Relaxed structures from a DFT study of Te on Ge's site at the perfect screw dislocation in Ge (Fd-3m)

They can include metastable forms and reference structures, such as a clean host or a free molecule. Learned potentials proposed many of the starting structures, and made any amorphous part.

The defect in the dipole's cell (Ge575Te, charge +1), relaxed in r2SCAN:
576
Lattice="21.2816 -19.7002 2.0054 20.7081 19.7002 -2.014 0 0 16.0607" pbc="T T T"
Ge 30.165 10.263 -0.982
Ge 27.833 9.483 -0.756
Ge 13.864 6.898 -0.663
Ge 13.869 9.356 -0.733
Ge 16.188 10.193 -0.593
Ge 23.173 10.283 -0.563
Ge 16.19 12.652 -0.568
Ge 25.486 13.592 -0.604
Ge 18.552 6.132 -0.492
Ge 25.519 6.194 -0.546
Ge 20.865 6.977 -0.475
Ge 20.856 9.439 -0.526
Ge 23.166 12.746 -0.518
Ge 18.502 13.498 -0.485
Ge 18.482 15.957 -0.354
Ge 18.583 3.674 -0.34
Ge 20.785 16.817 -0.327
Ge 20.724 19.273 -0.072
Ge 14.188 -0.476 0.049
Ge 16.446 0.375 -0.032
Ge 40.822 0.395 -0.019
Ge 5.838 0.475 0.082
Ge 30.11 0.551 0.329
Ge 36.314 3.698 0.303
Ge 25.759 -3.663 0.409
Ge 14.113 -2.939 0.376
Ge 5.715 2.923 0.37
Ge 28.079 -2.819 0.551
Ge 8.047 3.671 0.625
Ge 11.833 -3.874 0.671
Te 33.882 2.614 0.653
Ge 8.045 6.15 0.729
Ge 11.823 -6.293 0.756
Ge 30.459 -6.975 0.864
Ge 31.335 7.011 0.952
Ge 10.358 9.417 1.004
Ge 31.342 9.463 0.983
Ge 9.467 -6.978 1.095
Ge 10.359 6.95 1.088
Ge 32.775 -6.177 1.211
Ge 12.695 10.189 1.227
Ge 32.771 -3.697 1.305
Ge 28.983 6.288 1.254
Ge 26.672 10.294 1.3
Ge 7.064 -2.772 1.438
Ge 12.751 2.796 1.402
Ge 28.929 3.868 1.37
Ge 15.049 6.101 1.393
Ge 17.363 9.392 1.432
Ge 24.347 9.471 1.429
Ge 26.672 12.762 1.352
Ge 15.015 13.47 1.424
Ge 35.113 -2.979 1.539
Ge 15.069 3.64 1.549
Ge 22.038 6.164 1.541
Ge 17.369 6.933 1.489
Ge 24.352 7.01 1.47
Ge 19.678 10.236 1.48
Ge 19.671 12.696 1.518
Ge 21.983 13.541 1.512
Ge 4.751 -3.639 1.558
Ge 26.668 2.92 1.622
Ge 10.754 -0.568 1.674
Ge 19.757 2.851 1.702
Ge 22.06 3.703 1.686
Ge 21.954 16 1.651
Ge 34.991 -0.537 1.82
Ge 37.301 0.36 1.945
Ge 26.641 0.455 1.923
Ge 17.541 -0.456 2.036
Ge 24.383 -0.4 1.999
Ge 2.295 0.437 1.977
Ge 12.97 0.369 1.964
Ge 19.843 0.397 1.984
Ge 6.975 -0.338 2.111
Ge 20.055 -16.849 2.26
Ge 22.356 -15.986 2.286
Ge 22.241 -3.698 2.304
Ge 17.595 -2.913 2.28
Ge 24.547 -2.847 2.349
Ge 37.278 2.813 2.347
Ge 22.324 -13.527 2.432
Ge 19.959 -6.996 2.442
Ge 15.287 -3.754 2.385
Ge 4.547 3.742 2.383
Ge 17.673 -12.753 2.481
Ge 24.637 -12.685 2.509
Ge 17.655 -10.291 2.536
Ge 24.636 -10.223 2.544
Ge 19.973 -9.456 2.486
Ge 15.301 -6.211 2.529
Ge 22.273 -6.156 2.451
Ge 15.338 -13.556 2.576
Ge 26.957 -6.921 2.618
Ge 10.624 -2.891 2.617
Ge 12.977 -9.49 2.749
Ge 26.952 -9.38 2.684
Ge 29.31 -3.649 2.686
Ge 12.987 -7.04 2.75
Ge 29.294 -6.124 2.809
Ge 9.202 3.008 2.759
Ge 32.313 3.855 2.817
Ge 32.485 6.258 2.943
Ge 9.104 0.599 3.044
Ge 30.094 0.639 2.978
Ge 30.162 10.29 3.052
Ge 33.98 -7.058 3.219
Ge 8.296 -6.123 3.174
Ge 11.548 6.111 3.166
Ge 8.313 -3.65 3.286
Ge 31.621 -2.883 3.334
Ge 30.072 3.053 3.346
Ge 11.553 3.641 3.313
Ge 27.829 7.034 3.319
Ge 13.864 9.392 3.287
Ge 27.834 9.494 3.296
Ge 13.872 6.927 3.358
Ge 16.191 10.202 3.421
Ge 16.184 12.661 3.443
Ge 25.483 13.578 3.398
Ge 18.546 6.12 3.52
Ge 25.512 6.202 3.481
Ge 20.86 6.969 3.536
Ge 20.854 9.43 3.486
Ge 23.17 10.274 3.45
Ge 23.167 12.735 3.493
Ge 18.497 13.509 3.529
Ge 36.287 -3.772 3.555
Ge 3.547 -2.838 3.624
Ge 16.262 2.813 3.616
Ge 25.512 3.743 3.625
Ge 38.591 -2.918 3.668
Ge 23.217 2.89 3.724
Ge 18.573 3.661 3.671
Ge 18.475 15.971 3.66
Ge 20.781 16.821 3.691
Ge 38.538 -0.457 3.905
Ge 27.969 -0.332 3.882
Ge 33.949 0.412 3.927
Ge 3.384 -0.394 3.975
Ge 21.006 -0.424 4.023
Ge 16.309 0.367 3.99
Ge 23.288 0.434 3.996
Ge 40.839 0.397 3.968
Ge 20.699 19.276 3.968
Ge 13.989 -0.491 4.099
Ge 5.64 0.459 4.06
Ge 23.527 -16.809 4.269
Ge 18.882 -16.031 4.305
Ge 18.766 -3.731 4.305
Ge 21.072 -2.88 4.281
Ge 31.757 -0.561 4.292
Ge 18.791 -6.189 4.444
Ge 25.748 -3.639 4.422
Ge 14.112 -2.939 4.391
Ge 5.716 2.922 4.385
Ge 36.025 3.651 4.394
Ge 18.838 -13.568 4.467
Ge 25.809 -13.501 4.519
Ge 21.154 -12.721 4.451
Ge 21.144 -10.258 4.496
Ge 23.463 -9.417 4.537
Ge 16.477 -7.023 4.525
Ge 23.456 -6.953 4.484
Ge 28.063 -2.773 4.539
Ge 33.681 2.846 4.547
Ge 16.479 -9.482 4.56
Ge 25.776 -6.108 4.58
Ge 11.778 -3.684 4.648
Ge 14.145 -12.772 4.661
Ge 28.129 -12.686 4.692
Ge 14.161 -10.318 4.705
Ge 28.13 -10.228 4.707
Ge 7.993 3.86 4.68
Ge 11.778 -6.162 4.759
Ge 8.001 6.279 4.759
Ge 30.467 -6.985 4.884
Ge 30.458 -9.447 4.959
Ge 31.31 7.05 4.991
Ge 10.364 9.426 5.019
Ge 31.329 9.493 5.027
Ge 9.459 -6.95 5.129
Ge 10.355 6.966 5.095
Ge 32.821 -6.294 5.21
Ge 32.831 -3.871 5.278
Ge 29.011 6.179 5.291
Ge 12.693 10.206 5.269
Ge 26.65 10.323 5.319
Ge 7.076 -2.815 5.421
Ge 12.764 2.757 5.449
Ge 28.942 3.701 5.442
Ge 15.049 6.084 5.405
Ge 17.367 9.382 5.439
Ge 24.338 9.473 5.449
Ge 26.654 12.778 5.377
Ge 15.016 13.479 5.438
Ge 35.108 -2.927 5.549
Ge 17.37 6.922 5.503
Ge 24.34 7.012 5.491
Ge 19.682 10.233 5.492
Ge 19.677 12.696 5.524
Ge 21.992 13.543 5.522
Ge 4.758 -3.661 5.559
Ge 15.079 3.617 5.569
Ge 22.028 6.168 5.559
Ge 9.073 0.55 5.685
Ge 19.746 2.853 5.719
Ge 26.643 2.925 5.663
Ge 22.047 3.708 5.706
Ge 21.969 16.005 5.658
Ge 35.179 -0.453 5.843
Ge 26.822 0.474 5.911
Ge 17.536 -0.458 6.003
Ge 6.859 -0.387 5.975
Ge 24.508 -0.392 6.012
Ge 2.291 0.434 6.043
Ge 19.819 0.398 5.974
Ge 37.442 0.376 5.97
Ge 12.853 0.323 6.129
Ge 20.057 -16.848 6.276
Ge 22.359 -15.995 6.299
Ge 22.248 -3.69 6.324
Ge 17.587 -2.912 6.287
Ge 37.261 2.82 6.319
Ge 22.33 -13.534 6.446
Ge 15.283 -3.757 6.405
Ge 24.559 -2.84 6.376
Ge 4.546 3.739 6.394
Ge 17.658 -12.753 6.498
Ge 24.643 -12.691 6.524
Ge 19.969 -9.454 6.505
Ge 19.961 -6.993 6.462
Ge 15.3 -6.214 6.537
Ge 22.277 -6.151 6.469
Ge 15.339 -13.591 6.609
Ge 17.651 -10.292 6.551
Ge 24.635 -10.232 6.559
Ge 26.952 -6.951 6.626
Ge 9.204 2.874 6.625
Ge 12.97 -9.484 6.738
Ge 26.959 -9.417 6.691
Ge 12.977 -7.026 6.716
Ge 29.273 -3.661 6.67
Ge 32.483 3.649 6.717
Ge 29.275 -6.133 6.816
Ge 10.626 -3.02 6.781
Ge 31.725 -0.608 6.929
Ge 32.511 6.125 6.874
Ge 10.724 -0.611 7.063
Ge 30.151 10.295 7.082
Ge 8.274 -6.115 7.207
Ge 31.626 -3.022 7.205
Ge 11.527 6.105 7.172
Ge 33.976 -7.036 7.28
Ge 8.274 -3.649 7.338
Ge 11.512 3.632 7.295
Ge 27.816 7.048 7.293
Ge 13.871 9.355 7.293
Ge 27.823 9.498 7.286
Ge 30.177 2.892 7.412
Ge 13.865 6.897 7.365
Ge 16.191 10.186 7.425
Ge 16.196 12.642 7.44
Ge 25.485 13.593 7.43
Ge 36.282 -3.762 7.55
Ge 18.553 6.131 7.54
Ge 25.508 6.201 7.493
Ge 20.855 9.439 7.506
Ge 23.171 10.284 7.471
Ge 23.166 12.747 7.514
Ge 18.505 13.497 7.538
Ge 3.572 -2.843 7.629
Ge 16.279 2.822 7.645
Ge 20.865 6.977 7.559
Ge 38.586 -2.916 7.691
Ge 23.203 2.89 7.741
Ge 18.583 3.673 7.696
Ge 25.498 3.743 7.661
Ge 18.487 15.957 7.663
Ge 20.791 16.814 7.696
Ge 33.863 0.333 7.817
Ge 20.735 19.27 7.945
Ge 38.536 -0.461 7.966
Ge 3.528 -0.394 7.993
Ge 20.98 -0.425 8.015
Ge 27.852 -0.387 8.037
Ge 16.448 0.376 8
Ge 23.279 0.431 7.967
Ge 40.817 0.4 8.008
Ge 14.19 -0.474 8.081
Ge 5.843 0.471 8.108
Ge 23.523 -16.808 8.293
Ge 18.862 -16.023 8.307
Ge 18.756 -3.727 8.317
Ge 21.062 -2.88 8.293
Ge 30.068 0.556 8.314
Ge 25.753 -3.665 8.44
Ge 14.114 -2.937 8.408
Ge 5.722 2.919 8.396
Ge 36.065 3.62 8.399
Ge 18.841 -13.565 8.474
Ge 25.811 -13.502 8.543
Ge 21.154 -12.722 8.461
Ge 21.144 -10.262 8.509
Ge 16.465 -7.029 8.541
Ge 23.453 -6.961 8.5
Ge 18.781 -6.188 8.458
Ge 16.471 -9.49 8.575
Ge 23.461 -9.421 8.55
Ge 25.773 -6.127 8.592
Ge 28.07 -2.819 8.582
Ge 33.748 2.756 8.554
Ge 14.138 -12.772 8.657
Ge 14.142 -10.303 8.718
Ge 11.835 -3.871 8.704
Ge 8.051 3.67 8.653
Ge 28.123 -12.666 8.759
Ge 28.126 -10.213 8.752
Ge 11.822 -6.289 8.791
Ge 8.046 6.148 8.758
Ge 30.462 -6.976 8.892
Ge 30.463 -9.442 8.975
Ge 31.348 6.969 8.961
Ge 10.358 9.414 9.033
Ge 31.354 9.434 9.014
Ge 9.462 -6.954 9.149
Ge 10.359 6.948 9.117
Ge 32.778 -6.179 9.239
Ge 32.781 -3.702 9.331
Ge 28.991 6.282 9.277
Ge 12.695 10.182 9.255
Ge 26.667 10.299 9.341
Ge 12.75 2.797 9.433
Ge 28.991 3.862 9.374
Ge 15.048 6.102 9.423
Ge 26.669 12.767 9.391
Ge 15.026 13.436 9.433
Ge 7.065 -2.772 9.472
Ge 17.368 6.934 9.518
Ge 24.35 7.013 9.51
Ge 17.361 9.393 9.458
Ge 24.343 9.475 9.467
Ge 19.676 10.237 9.51
Ge 19.669 12.696 9.546
Ge 21.981 13.543 9.542
Ge 4.751 -3.638 9.591
Ge 35.118 -2.962 9.566
Ge 26.709 2.921 9.647
Ge 15.067 3.641 9.58
Ge 22.037 6.166 9.578
Ge 10.754 -0.566 9.707
Ge 19.753 2.853 9.744
Ge 22.055 3.704 9.733
Ge 21.953 16.001 9.68
Ge 35.002 -0.515 9.831
Ge 24.379 -0.399 10.033
Ge 2.303 0.436 10
Ge 12.971 0.37 9.996
Ge 19.842 0.398 10.02
Ge 37.314 0.363 9.978
Ge 26.637 0.454 9.957
Ge 17.541 -0.456 10.07
Ge 6.975 -0.338 10.143
Ge 20.042 -16.844 10.279
Ge 22.347 -15.986 10.311
Ge 22.238 -3.7 10.335
Ge 17.594 -2.914 10.312
Ge 37.271 2.814 10.341
Ge 15.286 -3.756 10.417
Ge 24.543 -2.847 10.379
Ge 4.551 3.741 10.406
Ge 22.323 -13.527 10.461
Ge 17.654 -12.768 10.507
Ge 24.636 -12.687 10.538
Ge 19.965 -9.463 10.516
Ge 19.956 -7.002 10.473
Ge 22.27 -6.159 10.482
Ge 15.333 -13.611 10.603
Ge 17.647 -10.305 10.563
Ge 24.634 -10.225 10.574
Ge 26.956 -6.925 10.648
Ge 15.299 -6.214 10.56
Ge 10.622 -2.889 10.65
Ge 26.951 -9.383 10.713
Ge 29.308 -3.66 10.712
Ge 32.563 3.621 10.736
Ge 12.981 -9.497 10.78
Ge 12.986 -7.046 10.782
Ge 29.293 -6.133 10.837
Ge 9.201 3.008 10.79
Ge 32.547 6.096 10.886
Ge 30.101 0.595 10.956
Ge 9.103 0.6 11.076
Ge 30.176 10.258 11.082
Ge 33.982 -7.066 11.244
Ge 8.291 -6.113 11.221
Ge 11.547 6.111 11.196
Ge 8.311 -3.642 11.329
Ge 30.208 3.001 11.293
Ge 11.551 3.641 11.344
Ge 13.862 9.391 11.318
Ge 27.842 9.481 11.324
Ge 31.624 -2.91 11.358
Ge 13.87 6.926 11.389
Ge 27.847 7.019 11.35
Ge 25.477 13.582 11.433
Ge 36.312 -3.82 11.544
Ge 25.525 6.199 11.512
Ge 20.849 9.432 11.519
Ge 16.19 10.199 11.45
Ge 23.164 10.278 11.484
Ge 16.185 12.655 11.471
Ge 23.161 12.739 11.526
Ge 16.255 2.814 11.649
Ge 18.542 6.125 11.553
Ge 20.856 6.972 11.569
Ge 18.497 13.505 11.56
Ge 38.603 -2.932 11.69
Ge 3.545 -2.837 11.655
Ge 18.565 3.664 11.705
Ge 25.553 3.739 11.655
Ge 18.477 15.965 11.69
Ge 20.78 16.82 11.721
Ge 23.244 2.891 11.756
Ge 38.571 -0.47 11.914
Ge 27.978 -0.345 11.904
Ge 3.383 -0.393 12.004
Ge 33.993 0.321 11.963
Ge 16.307 0.367 12.022
Ge 23.295 0.435 12.033
Ge 40.864 0.391 11.987
Ge 20.704 19.273 11.999
Ge 13.987 -0.492 12.13
Ge 21.01 -0.423 12.058
Ge 5.638 0.461 12.091
Ge 23.534 -16.809 12.286
Ge 18.874 -16.033 12.325
Ge 18.766 -3.733 12.336
Ge 21.072 -2.88 12.313
Ge 31.765 -0.589 12.289
Ge 25.747 -3.644 12.45
Ge 14.11 -2.941 12.422
Ge 5.714 2.924 12.414
Ge 36.086 3.639 12.409
Ge 18.836 -13.571 12.489
Ge 25.809 -13.503 12.548
Ge 21.151 -12.723 12.479
Ge 21.143 -10.26 12.525
Ge 23.455 -6.956 12.514
Ge 18.79 -6.192 12.475
Ge 16.479 -9.492 12.589
Ge 23.461 -9.419 12.566
Ge 16.475 -7.031 12.554
Ge 25.775 -6.112 12.61
Ge 28.063 -2.784 12.565
Ge 33.802 2.728 12.617
Ge 14.162 -12.79 12.664
Ge 28.129 -12.688 12.722
Ge 14.163 -10.333 12.734
Ge 28.128 -10.232 12.736
Ge 11.777 -3.688 12.678
Ge 7.991 3.86 12.711
Ge 11.778 -6.167 12.788
Ge 8 6.279 12.79
Ge 30.464 -6.995 12.913
Ge 30.457 -9.454 12.989
Ge 31.371 6.928 12.981
Ge 31.36 9.405 13.029
Ge 10.354 6.964 13.127
Ge 10.362 9.425 13.051
Ge 9.465 -6.97 13.159
Ge 32.819 -6.313 13.239
Ge 32.831 -3.895 13.304
Ge 29.045 6.147 13.311
Ge 12.691 10.203 13.302
Ge 26.655 10.316 13.346
Ge 29.068 3.666 13.443
Ge 15.046 6.086 13.437
Ge 26.654 12.773 13.403
Ge 35.148 -3.051 13.546
Ge 7.069 -2.806 13.454
Ge 12.759 2.757 13.481
Ge 17.366 6.928 13.536
Ge 24.345 7.01 13.518
Ge 17.361 9.39 13.476
Ge 24.34 9.471 13.476
Ge 19.678 10.235 13.525
Ge 15.02 13.456 13.476
Ge 4.753 -3.657 13.593
Ge 15.073 3.618 13.601
Ge 22.031 6.168 13.586
Ge 19.673 12.697 13.559
Ge 21.987 13.546 13.556
Ge 9.07 0.552 13.717
Ge 19.748 2.854 13.744
Ge 26.727 2.917 13.672
Ge 22.053 3.708 13.728
Ge 21.962 16.008 13.693
Ge 35.28 -0.622 13.777
Ge 26.852 0.467 13.943
Ge 17.535 -0.46 14.033
Ge 6.853 -0.381 14.01
Ge 24.527 -0.39 14.043
Ge 37.486 0.338 13.983
Ge 19.818 0.398 14.004
Ge 2.293 0.434 14.074
Ge 12.85 0.323 14.159
Ge 20.082 -16.854 14.277
Ge 22.375 -15.994 14.316
Ge 17.587 -2.915 14.317
Ge 37.359 2.797 14.283
Ge 15.281 -3.762 14.435
Ge 22.253 -3.689 14.354
Ge 24.565 -2.839 14.405
Ge 4.545 3.741 14.424
Ge 22.331 -13.534 14.473
Ge 17.661 -12.758 14.525
Ge 19.971 -9.455 14.534
Ge 19.963 -6.994 14.492
Ge 22.28 -6.151 14.499
Ge 15.343 -13.6 14.628
Ge 24.644 -12.692 14.553
Ge 17.653 -10.296 14.581
Ge 24.634 -10.233 14.588
Ge 15.299 -6.221 14.567
Ge 26.958 -9.421 14.721
Ge 12.976 -7.035 14.744
Ge 26.949 -6.956 14.656
Ge 29.269 -3.674 14.695
Ge 9.2 2.875 14.657
Ge 32.476 3.624 14.733
Ge 12.976 -9.496 14.761
Ge 29.272 -6.143 14.846
Ge 10.624 -3.021 14.81
Ge 31.713 -0.628 14.923
Ge 32.537 6.115 14.962
Ge 10.722 -0.612 15.093
Ge 8.274 -6.12 15.229
Ge 31.622 -3.037 15.228
Ge 11.526 6.105 15.204
Ge 33.974 -7.041 15.315
Ge 11.509 3.633 15.327
Ge 27.832 7.031 15.31
Ge 8.272 -3.652 15.363
Ge 30.186 2.891 15.524
Ge 36.291 -3.793 15.593
Ge 38.589 -2.929 15.725
Ge 3.565 -2.84 15.662
Ge 33.967 0.065 15.697
Ge 16.278 2.821 15.673
Ge 25.525 3.735 15.661
Ge 23.221 2.889 15.752
Ge 38.543 -0.474 16.006
Ge 3.522 -0.392 16.029
Ge 20.985 -0.424 16.042
Ge 23.286 0.431 15.993
Ge 27.885 -0.384 16.075
Ge 23.522 -16.807 16.321
Ge 18.931 -16.024 16.322
Ge 18.759 -3.726 16.346
Ge 21.066 -2.879 16.322
Ge 18.847 -13.565 16.501
Ge 21.16 -12.72 16.491
Ge 21.148 -10.26 16.539
Ge 23.456 -6.959 16.53
Ge 18.783 -6.187 16.488
Ge 25.81 -13.501 16.573
Ge 16.476 -9.488 16.605
Ge 23.464 -9.42 16.58
Ge 16.467 -7.027 16.571
Ge 25.775 -6.125 16.622
Ge 14.148 -12.764 16.676
Ge 14.145 -10.295 16.75
Ge 28.123 -12.666 16.79
Ge 28.125 -10.213 16.783
Ge 30.461 -9.442 17.007
